According to DFT (PBE), AgCu2CrCl6 (R-3) has a largest local moment of 2.75 μB, a saturation magnetization of 0.16 T and a FM stabilisation energy against the most favourable competing order of 2 meV per magnetic atom.
According to r2SCAN meta-GGA, KAgBi (P63/mmc) has a calculated E_gap of 0.0 eV.
According to r2SCAN meta-GGA, LaRh2Ga (P63/mmc) has a crystallographic density Dx of 8.84 g cm⁻³, a cohesive energy per atom of 5.18 eV per atom and an electronic density of states at the Fermi level N(EF) of 0.52 per eV per atom.
At the r2SCAN meta-GGA level, Na2SiSe3 (C2) shows a magnetic moment per atom of 0.0 Bohr magnetons per atom.
According to r2SCAN meta-GGA, TiSnO4 (P2/c) has a K0 of 216 GPa.
According to DFT (PBE), CoAsS (Pca21) has a crystallographic density Dx of 6.34 g cm⁻³ and a cohesive energy per atom of 4.14 eV per atom. In the lab, CoAsS (Pca21) shows a density of 6.33 g/cm³ (cobaltite, natural mineral).
At the HSE06, on the structure from HSEsol level, antiperovskite Mg3AsN (Pm-3m) shows an ε∞ (HSE06) of 8.52.
At the DFT (PBEsol) level, PbB2O3F2 (Iba2) shows a volume of 11 Å³ per atom.
At the DFT (PBE) level, spinel Er2MgSe4 shows a crystallographic density Dx of 5.73 g cm⁻³ and an energy above the convex hull of competing phases of 6 meV atom⁻¹.
At the r2SCAN meta-GGA level, K2NaPuF8 (I4/mmm) shows a formation energy from the elements of -3.3 eV per atom.
According to r2SCAN meta-GGA, CsMo(CO3)2 (R-3) has a formation energy from the elements of -1.7 eV per atom.
At the r2SCAN meta-GGA level, CuCo3Ru4O12 (Im-3) shows a largest local moment of 1.79 μB, a saturation magnetization of 0.00 T, an absolute spin polarisation at the Fermi level of 93 % and a FM stabilisation energy against the most favourable competing order of -76 meV per magnetic atom.
At the r2SCAN meta-GGA level, AgHgSBr (Pmc21) shows a magnetic moment per atom of 0.0 Bohr magnetons per atom.
According to DFT (PBE), Li2Mn5F12 (C2/m) has a formation energy from the elements of -2.4 eV per atom.
At the r2SCAN+U level, Ba2MnSbO6 (I4/mmm) shows a magnetic moment per atom of 0.4 Bohr magnetons per atom.
According to DFT (PBE), Ti2ReB6 (P-6m2) has a volume of 9 Å³ per atom.
According to r2SCAN meta-GGA, Ba2CdTeO6 (Fm-3m) has a magnetic moment per atom of 0.0 Bohr magnetons per atom.
According to r2SCAN meta-GGA, LuCu3S3 (Cmc21) has a magnetic moment per atom of 0.0 Bohr magnetons per atom.
According to r2SCAN meta-GGA, Mn3FeGeAs (P4mm) has a formation energy from the elements of -0.1 eV per atom.
According to r2SCAN+rVV10, NaCu4Si2 (R-3m) has a crystallographic density Dx of 5.19 g cm⁻³, an energy above the convex hull of competing phases of 105 meV atom⁻¹, a cohesive energy per atom of 3.87 eV per atom and an electronic density of states at the Fermi level N(EF) of 0.48 per eV per atom.
According to r2SCAN meta-GGA, Nd2Cu2O5 (Pbam) has a formation energy from the elements of -2.4 eV per atom.
At the HSEsol level, NaAlSiS4 (I-4) shows a formation energy from the elements of -1.1 eV per atom.
At the r2SCAN meta-GGA level, NaRuCl6 (R-3m) shows a r2SCAN saturation magnetization μ_0M_s of 0.00 T.
At the r2SCAN meta-GGA level, cubic KY3F10 shows a crystallographic density Dx of 4.29 g cm⁻³, an energy above the convex hull of competing phases of -2 meV atom⁻¹ and a cohesive energy per atom of 5.87 eV per atom. In the lab, it shows a density of 4.28 g/cm³ (cubic, 300 K).
According to r2SCAN meta-GGA, KHgPb (P63/mmc) has a crystallographic density Dx of 7.89 g cm⁻³, an energy above the convex hull of competing phases of 94 meV atom⁻¹, a cohesive energy per atom of 1.58 eV per atom and an electronic density of states at the Fermi level N(EF) of 0.40 per eV per atom.
According to r2SCAN meta-GGA, CaYFeTe4 (Pmm2) has a volume of 34 Å³ per atom.
According to r2SCAN+rVV10, PtBiSb (P213) has a magnetic moment per atom of 0.0 Bohr magnetons per atom.
According to r2SCAN+U, Cu3Fe4ScO12 (Im-3) has a volume of 10 Å³ per atom.
According to r2SCAN+rVV10, Sb2SeS2 (C2) has a crystallographic density Dx of 4.84 g cm⁻³ and a cohesive energy per atom of 3.17 eV per atom.
According to PBEsol+DMFT at 600 K with a fixed double counting, paramagnetic, Ni4As3Se5 (R3) has a PM-state E_gap (DMFT) of 0.0 eV, a DMFT mass renormalization of 1.3, a γ_DMFT per f.u. of 17.8 mJ/(mol K²), a maximum DMFT instantaneous local moment √⟨m_z²⟩ of 1.06 μB and a maximum persistent local moment μ_loc (one Cartesian component, paramagnetic DMFT) of 0.2 μB.
At the r2SCAN+U level, MnUO4 (Cmmm) shows a crystallographic density Dx of 7.54 g cm⁻³ and an energy above the convex hull of competing phases of -19 meV atom⁻¹. In experiments on MnUO4 (Imma), the density is 7.57 g/cm³ (X-ray density).
At the r2SCAN meta-GGA level, hexagonal BaZrSe3 shows a magnetic moment per atom of 0.0 Bohr magnetons per atom.